DFT results

GaNiSrGe₂ (I4mm) by PBEsol -> enthalpy of formation -0.52 eV atom⁻¹
KBSiS4 (I-4) by PBEsol (remark: without LO-TO splitting) -> highest phonon wavenumber at q = 0 (without LO–TO splitting) 601 cm⁻¹
CoFeTa₄ (I422) by PBEsol -> lowest zone-center optical phonon frequency (negative if imaginary) 92.50 cm⁻¹
Mo₅V₃ (P4/mmm), biaxially strained by -0.5% in the (001) plane by SevenNet-0 (machine-learned potential) -> elastic strain energy 0.564 meV per atom, half-trace of the in-plane stress tensor (compression negative) -1.238 GPa